According to DFT-r2SCAN, Ga₂₄InNb₇ in P4/mmm has a magnetic moment of 0.00 μB per atom.